Computed values

Q: What does r2SCAN give for monoclinic NaAmBO$_{3}$ [C2/m, no. 12]?
A: The mean Bader charge (Na) is 0.87 e, the mean Bader charge (Am) is 1.57 e, the mean Bader charge (B) is 2.37 e and the mean Bader charge (O) is -1.60 e.